amorphous SiO2 with 4.1 OH per nm², reaction O-[C8H11O2Si]* + HfCl4 → O-HfCl3* + [C8H11O2Si]Cl at a full inhibitor layer of trimethoxy(phenyl)silane (bound by SiPh(OMe)3 + H* → SiC8H11O2* + CH4O; 2.1 per nm²), 1.45 nm² cell, gas at 10 Pa | transition-state theory on ωB97M-V//r²SCAN+rVV10 (remark: not checked against measurements; one patch of a glass that a learned potential made; the slab has a lower form; with estimated vibrations) | log₁₀ of the net reaction rate per surface site (s⁻¹) at 150 °C, side reactions ignored: -17.6 | log₁₀ of the net reaction rate per surface site (s⁻¹) at 250 °C, side reactions ignored: -11.8 | log₁₀ of the net reaction rate per surface site (s⁻¹) at 350 °C, side reactions ignored: -9.1
amorphous Al2O3 with 7.2 OH/nm², reaction Mo(CO)6 → Mo(CO)5* + CO at a full inhibitor layer of ethanol (bound by EtOH + OH* → C2H5O* + H2O; 5.4 per nm²), 10 Pa gas pressure, 1.11 nm² cell | transition-state theory on r²SCAN+rVV10 (remark: not checked against measurements; a higher saddle may lie on the way; a surface atom is drawn up, over an unknown barrier; an unconfirmed saddle; one patch of a glass that a learned potential made; the slab has a lower form; with estimated vibrations) | log₁₀ of the net reaction rate per surface site (s⁻¹) at 150 °C, side reactions ignored: -29.0 | log₁₀ of the net reaction rate per surface site (s⁻¹) at 250 °C, side reactions ignored: -23.5 | log₁₀ of the net reaction rate per surface site (s⁻¹) at 350 °C, side reactions ignored: -19.7
amorphous HfO2 with 6.7 OH/nm², reaction OH* + HCOOH → O2CH* + H2O, 10 Pa gas pressure, 1.19 nm² cell | transition-state theory on r²SCAN+rVV10 (remark: this method missed its lab check on sticking probabilities; an upper limit; no saddle was found; one patch of a glass that a learned potential made) | log₁₀ of the net reaction rate per surface site (s⁻¹) at 150 °C, side reactions ignored: 4.6 | log₁₀ of the net reaction rate per surface site (s⁻¹) at 250 °C, side reactions ignored: 4.5 | log₁₀ of the net reaction rate per surface site (s⁻¹) at 350 °C, side reactions ignored: 4.5 | log₁₀ of the net reaction rate per surface site (s⁻¹) at 450 °C, side reactions ignored: 4.5
bare Ru(0001), reaction [C4H9S]* + SiH3(NiPr2) → NiPr2* + [C4H9S]SiH3 (SiH3(NiPr2) = (diisopropylamino)silane) at a full inhibitor layer of butanethiol (bound by BuSH → C4H9S* + ½ H2; 5.7 per nm²), less one molecule per cell,, 1.57 nm² cell, gas at 10 Pa | transition-state theory on rev-vdW-DF2//r²SCAN+rVV10 (remark: not checked against measurements; from a constrained structure, not a true saddle; the final products' energy is unknown; with estimated vibrations) | log₁₀ of the net reaction rate per surface site (s⁻¹) at 150 °C, side reactions ignored: -40.5 | log₁₀ of the net reaction rate per surface site (s⁻¹) at 250 °C, side reactions ignored: -33.0 | log₁₀ of the net reaction rate per surface site (s⁻¹) at 350 °C, side reactions ignored: -27.8
amorphous Si3N4 with 4.3 NH2 and 4.3 NH per 100 Å² of surface, reaction N-H* + Ru(EtCp)2 → N-Ru(EtCp)* + EtCpH (Ru(EtCp)2 = bis(ethylcyclopentadienyl)ruthenium) at a full inhibitor layer of 2,2,6,6-tetramethyl-3,5-heptanedione (enol) (bound by Hthd + NH2* → C11H19O2* + NH3; 1.7 per nm²), less one molecule per cell,, 10 Pa gas pressure, 1.16 nm² cell | transition-state theory on ωB97M-V//r²SCAN+rVV10 (remark: not checked against measurements; crowded by its periodic images; its edge-sharing tetrahedra may be unusually reactive; one patch of a glass that a learned potential made; the product can fall back, so it assumes a further step that takes 1 s; the reference layer relaxed to a lower form; the slab has a lower form; with estimated vibrations) | log₁₀ of the net reaction rate per surface site (s⁻¹) at 150 °C, side reactions ignored: -26.3 | log₁₀ of the net reaction rate per surface site (s⁻¹) at 250 °C, side reactions ignored: -21.2 | log₁₀ of the net reaction rate per surface site (s⁻¹) at 350 °C, side reactions ignored: -17.2
bare TiN(100) surface, reaction MoO2Cl2 → MoO2Cl2* (between the inhibitors) at a full inhibitor layer of butylamine (bound by BuNH2 → C4H10N* + ½ H2; 5.6 per nm²), 10 Pa gas pressure, 1.78 nm² cell | transition-state theory on rev-vdW-DF2//r²SCAN+rVV10 (remark: not checked against measurements; from a constrained structure, not a true saddle; the top may be a constrained point on the way into the layer; with estimated vibrations) | log₁₀ of the net reaction rate per surface site (s⁻¹) at 250 °C, side reactions ignored: -3.4 | log₁₀ of the net reaction rate per surface site (s⁻¹) at 400 °C, side reactions ignored: -2.7 | log₁₀ of the net reaction rate per surface site (s⁻¹) at 550 °C, side reactions ignored: -2.3
clean (110) surface of tungsten, reaction Hf(MeCp)2Me(OMe) → C14H19HfO* + H* (by C-H scission; Hf(MeCp)2Me(OMe) = methoxo(methyl)bis(methylcyclopentadienyl)hafnium) at a full inhibitor layer of acetic acid (bound by AcOH → C2H3O2* + ½ H2; 7.4 per nm²), less one molecule per cell,, 10 Pa gas pressure, 1.48 nm² cell | transition-state theory on optB88-vdW//r²SCAN+rVV10 (remark: not checked against measurements; a product has no bond to the surface, and might desorb; an unconfirmed saddle; assumes that the H is carried off; with estimated vibrations) | log₁₀ of the net reaction rate per surface site (s⁻¹) at 150 °C, side reactions ignored: -23.7 | log₁₀ of the net reaction rate per surface site (s⁻¹) at 250 °C, side reactions ignored: -20.0 | log₁₀ of the net reaction rate per surface site (s⁻¹) at 350 °C, side reactions ignored: -17.4
clean (111) surface of copper, reaction Ru(tmm)(CO)3 → Ru(tmm)(CO)2* + CO* (Ru(tmm)(CO)3 = tricarbonyl(trimethylenemethane)ruthenium) at a full inhibitor layer of ethanethiol (bound by EtSH → C2H5S* + ½ H2; 6.1 per nm²), less one molecule per cell,, 10 Pa gas pressure, 1.48 nm² cell | transition-state theory on optB88-vdW//r²SCAN+rVV10 (remark: not checked against measurements; a surface atom is drawn up, over an unknown barrier; from a constrained structure, not a true saddle; the product can fall back, so it assumes a further step that takes 1 s; with estimated vibrations) | log₁₀ of the net reaction rate per surface site (s⁻¹) at 150 °C, side reactions ignored: -21.5 | log₁₀ of the net reaction rate per surface site (s⁻¹) at 250 °C, side reactions ignored: -19.9 | log₁₀ of the net reaction rate per surface site (s⁻¹) at 350 °C, side reactions ignored: -18.8
model native oxide of Mo: a-MoO3, 4.1 OH nm⁻², reaction Ru(tmm)(CO)3 → Ru(tmm)(CO)2* + CO (Ru(tmm)(CO)3 = tricarbonyl(trimethylenemethane)ruthenium) at a full inhibitor layer of acetic acid (bound by AcOH + OH* → C2H3O2* + H2O; 4.1 per nm²), 10 Pa gas pressure, 1.46 nm² cell | transition-state theory on optB88-vdW//r²SCAN+rVV10 (remark: not checked against measurements; a structure isn't fully relaxed; from a constrained structure, not a true saddle; one patch of a glass that a learned potential made; the reference layer relaxed to a lower form; with estimated vibrations) | log₁₀ of the net reaction rate per surface site (s⁻¹) at 150 °C, side reactions ignored: -12.1 | log₁₀ of the net reaction rate per surface site (s⁻¹) at 250 °C, side reactions ignored: -9.8 | log₁₀ of the net reaction rate per surface site (s⁻¹) at 350 °C, side reactions ignored: -8.2
clean (110) surface of molybdenum, reaction Mo(NMe2)4 → C8H23MoN4* + H* (by C-H scission; Mo(NMe2)4 = tetrakis(dimethylamido)molybdenum) at a full inhibitor layer of aniline (bound by aniline → C6H6N* + ½ H2; 2.6 per nm²), less one molecule per cell,, 10 Pa gas pressure, 1.54 nm² cell | transition-state theory on r²SCAN+rVV10 (remark: not checked against measurements; assumes that the H is carried off; its electronic state is in doubt; with estimated vibrations) | log₁₀ of the net reaction rate per surface site (s⁻¹) at 150 °C, side reactions ignored: 0.1 | log₁₀ of the net reaction rate per surface site (s⁻¹) at 250 °C, side reactions ignored: -0.9 | log₁₀ of the net reaction rate per surface site (s⁻¹) at 350 °C, side reactions ignored: -1.6
amorphous TiO2 with 4.1 OH groups per square nanometer and the Mo(CO)5 adsorbate left when Mo(CO)6 reacts and CO leaves, reaction Mo(CO)5* + H2 → Mo(CO)4(H2)* + CO, 10 Pa gas pressure, 1.46 nm² cell | transition-state theory on rev-vdW-DF2//r²SCAN+rVV10 (remark: not checked against measurements; one patch of a glass that a learned potential made; the ligand could probably leave far faster unaided) | log₁₀ of the net reaction rate per surface site (s⁻¹) at 150 °C, side reactions ignored: -7.6 | log₁₀ of the net reaction rate per surface site (s⁻¹) at 250 °C, side reactions ignored: -4.9 | log₁₀ of the net reaction rate per surface site (s⁻¹) at 350 °C, side reactions ignored: -3.0 | log₁₀ of the net reaction rate per surface site (s⁻¹) at 450 °C, side reactions ignored: -1.7
clean (111) surface of platinum, reaction EtOH → OEt* + H* (by O-H scission; EtOH = ethanol), 10 Pa gas pressure, 1.07 nm² cell | transition-state theory on rev-vdW-DF2//r²SCAN+rVV10 (remark: this method missed its lab check on sticking probabilities; assumes that the H is carried off; its electronic state is in doubt; with estimated vibrations) | log₁₀ of the net reaction rate per surface site (s⁻¹) at 150 °C, side reactions ignored: -0.8 | log₁₀ of the net reaction rate per surface site (s⁻¹) at 250 °C, side reactions ignored: -0.6 | log₁₀ of the net reaction rate per surface site (s⁻¹) at 350 °C, side reactions ignored: -0.5 | log₁₀ of the net reaction rate per surface site (s⁻¹) at 450 °C, side reactions ignored: -0.4
hydroxylated monoclinic ZrO2(-111) with 4.5 bridging OH nm⁻², reaction O-H* + HfCl4 → O-HfCl3* + HCl at a full inhibitor layer of aniline (bound by aniline + OH* → C6H6N* + H2O; 2.3 per nm²), 10 Pa gas pressure, 1.33 nm² cell | transition-state theory on rev-vdW-DF2//r²SCAN+rVV10 (remark: not checked against measurements; an unconfirmed saddle; the separated products may be too high; with estimated vibrations) | log₁₀ of the net reaction rate per surface site (s⁻¹) at 150 °C, side reactions ignored: 4.2 | log₁₀ of the net reaction rate per surface site (s⁻¹) at 250 °C, side reactions ignored: 4.1 | log₁₀ of the net reaction rate per surface site (s⁻¹) at 350 °C, side reactions ignored: 4.1